DFT results

Calculations on Rb2HfBr6 (P63mc) with HSE06 yield a computed Eg^dir of 4.28 eV.

Calculations on rhombohedral rubidium tantalate (R-3) with HSE06 yield a computed Eg^dir of 6.04 eV.

Calculations on orthorhombic PSI (Ama2) with HSE06+D3 yield a computed Eg^dir of 2.61 eV and a ρ_calc of 3.55 g/cm^3.

With r2SCAN, we obtain for orthorhombic BeB2C2 (Pmc2_1) a computed Eg^dir of 1.47 eV.

Calculations on stannite copper cadmium tin sulfide with HSE06 yield a computed Eg^dir of 1.07 eV. When it is measured, the band gap is 1.24 eV (stannite, 300 K, direct, average or recommended value).

Calculations on orthorhombic LiH2SI (Pmma) with HSE06 yield a computed Eg^dir of 4.97 eV.

Calculations on trigonal alumina (P-3m1) with HSE06 yield a computed Eg^dir of 6.53 eV. As measured, Al2O3 (α, R-3c) has a band gap of 8.7 eV (single crystal).

Calculations on BaAlF5 (P212121) with HSE06 yield a computed Eg^dir of 10.01 eV.

With r2SCAN, we obtain for hexagonal CsScI3 (P6_3/mmc) a computed Eg^dir of 0.44 eV.

With HSE06, we obtain for Sr2(CO3)(SeO3) (Pm) a computed Eg^dir of 6.05 eV.

Calculations on tetragonal CsLiMnS2 (I-4m2) with HSE06 yield a computed Eg^dir of 3.94 eV.

With HSE06, we obtain for Rb2Sn2S5 (Cmcm) a computed Eg^dir of 3.20 eV.

With HSE06, we obtain for tetragonal lanthanum oxychloride (P4/nmm) a computed Eg^dir of 5.62 eV.

Calculations on RbAlF4 (P4/mmm) with HSE06 yield a computed Eg^dir of 9.92 eV.

With HSE06, we obtain for rhombohedral TlBa2NbO6 (R-3) a computed Eg^dir of 3.97 eV and a ρ_calc of 7.50 g/cm^3.

With HSE06, we obtain for monoclinic Y2Ti3O9 (Cc) a computed Eg^dir of 3.91 eV.

With HSE06, we obtain for orthorhombic LiCoTiO4 (Imma) a computed Eg^dir of 3.81 eV.

With HSE06, we obtain for triclinic NiSe6I2 (P-1) a computed Eg^dir of 1.56 eV.

With r2SCAN+rVV10, we obtain for monoclinic In4SeCl2 (Cc) a computed Eg^dir of 0.51 eV.

With HSE06, we obtain for tetragonal CaMgGe (P4/nmm) a computed Eg^dir of 0.54 eV.

With r2SCAN, we obtain for Pt2Sc2O7 (Fd-3m) a computed Eg^dir of 2.64 eV.

Calculations on monoclinic calcium iodate (P2_1) with r2SCAN yield a computed Eg^dir of 4.39 eV.

Calculations on tetragonal Rb2GeBr4 (I4/mmm) with HSE06 yield a computed Eg^dir of 1.55 eV.

With r2SCAN+rVV10, we obtain for tetragonal SrSnSeS (P4mm) a computed Eg^dir of 0.17 eV.